Crystal; Space group; Case; Functional; Remark; Result
zincblende gallium arsenide; -; complex formed by a gallium antisite on the arsenic site and a gallium antisite on the arsenic site (Ga(As)–Ga(As)), charge +1, spin 1/2, about Cs symmetry; r2SCAN on HSE06 geometries; the ground state is unsure; "net spin on all the As atoms 0.42 electrons; net spin on all the Ga atoms 0.58 electrons"
quartz (silica); P3_221, No. 154; complex formed by zirconium replacing silicon and arsenic replacing silicon (Zr(Si)–As(Si)), charge 0, spin 1/2, about C1 symmetry; HSE; this charge is never the stable one; "net spin on all the As atoms 0.43 electrons; net spin on all the O atoms 0.55 electrons; net spin on all the Si atoms 0.02 electrons; net spin on all the Zr atoms 0.00 electrons"
rutile GeO2; P42/mnm; As on Ge's site next to As on Ge's site, charge +1, spin 1/2, about C2v symmetry; HSE; this charge is never the stable one; "net spin on all the As atoms 0.30 electrons; net spin on all the Ge atoms 0.07 electrons; net spin on all the O atoms 0.62 electrons"
4H-SiC; P63mc; As on Si's site next to Cl on C's site, 4H polytype, charge -1, spin 1/2, on the hexagonal site of C and the hexagonal site of Si, about C1 symmetry; PBEsol on HSE06 geometries; -; "net spin on all the As atoms 0.00 electrons; net spin on all the C atoms 0.32 electrons; net spin on all the Cl atoms 0.02 electrons; net spin on all the Si atoms 0.67 electrons"